{"formula": "diamond cubic Si", "sg": "Fd-3m", "case": "vacancy of Si next to interstitial H, charge -1, spin 1, about C3v symmetry, nucleus: Si with 4 Si at 2.36 to 2.37 Å, 2.37 Å from the atom with the most spin, mean of 6 alike", "xc": "PBEsol on HSE06 geometries", "remark": "the ground state is unsure; the isotropic part lacks core polarization", "²⁹Si Fermi contact term [MHz]": -8.46, "axial component b of the ²⁹Si hyperfine tensor (A∥ = a + 2b) [MHz]": -2.21}